N on O's site in amorphous In-Ga-Zn oxide (In:Ga:Zn = 2:3:1), charge +1, as N bonded to an O, with O bonded to In at 2.12 Å, In at 2.13 Å, and N bonded to Ga at 1.86 Å, In at 2.15 Å
functional: r2SCAN
remark: a learned potential made the glass
O-N bond length: 1.509 Å
highest harmonic wavenumber of the defect's atoms, with the host held: 798 cm-1
Bader charge of that O: -0.91 e
Bader charge of that N: -0.85 e

amorphous SiO2 surface at a coverage of 4.1 OH per nm², surface O atom (bonded to Si, and to C of the adsorbate; 2.2 Å below the adsorbate-free surface's top heavy atom) beside reacted C2H4 (inserted into a surface Si-O bond), surface coverage 0.69 nm⁻²
functional: PBEsol ΔSCF on r²SCAN+rVV10 geometries
remark: its lab check passed, but had no case like this; one small patch, and a learned potential made the glass; the surface is metastable, as it has a lower form; other products may be lower
core-level O 1s binding energy (from the vacuum level of the adsorbate-free surface, calibrated to one measured line): 538.12 eV
core-level O 1s binding-energy shift (relative to the substrate's own line): -0.04 eV

polar o-phase (Pca21) Hf0.5Zr0.5O2 (101) film with 8 layers of metal ions and vacuum on both sides, polar axis: c, ordering: alternate Hf and Zr planes, adsorbates per 37 Å²: 1 NH2⁻ on positive face, 1 H⁺ on negative face
functional: r²SCAN+rVV10
remark: not checked against measurements; sensitive to the arrangement of H; the k-mesh can miss a band edge
ionisation energy (polarization's positive face): 6.20 eV
ionisation energy (polarization's negative face): 5.78 eV
electron affinity (polarization's positive face): 2.15 eV
electron affinity (polarization's negative face): 1.73 eV
calculated band gap (counting any surface states): 4.06 eV

hexagonal GaN, Zn substitutional on Ga, charge 0, spin 1/2, about Cs symmetry, nucleus: Ga with 4 N at 1.93 to 1.95 Å, 1.94 Å from the atom with the most spin, mean of 2 alike
functional: HSE06
remark: the isotropic part lacks core polarization
isotropic ⁶⁹Ga hyperfine coupling a: -91.6 MHz
axial ⁶⁹Ga hyperfine coupling b (A∥ = a + 2b): 2.03 MHz

wurtzite-structured Al0.67Sc0.33N(0001) thin film with titanium-terminated TiB2(0001) top and bottom electrodes shorted together, 8 cation layers, cation-ordered alloy with the minority species in zigzag chains, AlB2-structured TiB2 strained into lattice match with the film, sharp-interface monodomain model
functional: r²SCAN+rVV10
remark: this method missed its lab check; the electrode is strained by up to 6.8%; sensitive to spin; includes any change in the interface's bonding
change in the electron barrier on polarization switching (pointing away from the electrode minus toward it): -1.19 eV
change in the electron barrier on polarization switching (pointing away from the electrode minus toward it, scaled to a thick film): -1.08 eV
effective screening length: -0.045 Å

decomposition of surface-bound HCO to surface-bound CH and oxygen adatom on Ir(211)
functional: optB88-vdW//rev-vdW-DF2
remark: not checked against measurements
reaction energy (each species adsorbed separately): -0.35 eV

amorphous Si2N2O, one Kr atom, at one cell's lowest site, centred 2.63 Å from the nearest atom of the undisturbed glass, closest contact Kr to O 2.82 Å
functional: r²SCAN on r²SCAN+rVV10 geometries
remark: not checked against measurements; a learned potential made the glass
solution energy (from the free gas, negative if bound): 0.75 eV

clean (010)-oriented NiSi surface (Pnma convention, b shorter than a and c), Cl atom (bonded to Ta, and to Ni of the surface; Cl-Ta 2.39 Å, Cl-surface Ni 2.26 Å) of intact adsorbed TaCl5, surface coverage 0.89 nm⁻²
functional: r²SCAN ΔSCF on r²SCAN+rVV10 geometries
remark: not checked against measurements; the thin slab distorts; the surface is metastable, as it has a lower form; at best metastable, as a reacted form is lower
core-level Cl 2p3/2 binding-energy shift (relative to Cl bonded to Ta in gaseous TaCl5, 2.27 Å from its heavy neighbour, after adding the adsorbate-free surface's work function): -2.40 eV
initial-state part of the Cl 2p3/2 shift (relative to Cl bonded to Ta in gaseous TaCl5, 2.27 Å from its heavy neighbour, after adding the adsorbate-free surface's work function): -0.09 eV
final-state (screening) part of the Cl 2p3/2 shift (relative to Cl bonded to Ta in gaseous TaCl5, 2.27 Å from its heavy neighbour, after adding the adsorbate-free surface's work function): -2.31 eV